{"formula": "Lu1 Ni4 Sb2 Y1", "sg": "P-6m2", "case": "superlattice with a 1 + 1 repeat", "xc": "PET-OMat-S (machine-learned potential)", "elastic Debye temperature [K]": 303.9}
{"formula": "wolframite-type MnMoO4", "xc": "SCAN", "remark": "not the ground state", "largest spin moment on one atom [μB]": 4.386}